DFT results

Task: estimate the r2SCAN with spin-orbit coupling result for Se4Te2W3 (P3m1, #156).
Answer: VB-edge spin splitting Δv from r2SCAN 0.000 meV, VBM k-linear spin-splitting strength (r2SCAN+SOC) 0.01 eV Å, r2SCAN Rashba fraction of the VBM spin texture 0.00 %, r2SCAN spin splitting at the conduction band minimum 22 meV and valley splitting energy at the top of the valence band with the r2SCAN meta-GGA 0.000 meV

Task: estimate the r2SCAN with spin-orbit coupling result for PoO(TeO3) (Pca21).
Answer: VB-edge spin splitting Δv from r2SCAN 57 meV, r2SCAN spin splitting at the conduction band minimum 8 meV, r2SCAN k-linear spin-splitting coefficient at the CBM 0.17 eV Å, Rashba character of the spin texture around the conduction band minimum in r²SCAN 57 % and fraction of the CBM spin texture along a single axis (r2SCAN) 100 %

Q: What does r2SCAN with spin-orbit coupling give for AlNbPt (F-43m, #216)?
A: The VB-edge spin splitting Δv from r2SCAN is 5 meV, the VBM k-linear spin-splitting strength (r2SCAN+SOC) is 0.48 eV Å, the r2SCAN Rashba fraction of the VBM spin texture is 0.00 %, the r2SCAN spin splitting at the conduction band minimum is 7 meV and the r2SCAN k-linear spin-splitting coefficient at the CBM is 0.66 eV Å.

Q: What does r2SCAN with spin-orbit coupling give for orthorhombic BiSbSe3 (Pnma, #62)?
A: The VB-edge spin splitting Δv from r2SCAN is 0.000 meV, the VBM k-linear spin-splitting strength (r2SCAN+SOC) is 0.00 eV Å, the r2SCAN Rashba fraction of the VBM spin texture is 0.00 %, the r2SCAN spin splitting at the conduction band minimum is 0.000 meV and the r2SCAN k-linear spin-splitting coefficient at the CBM is 0.00 eV Å.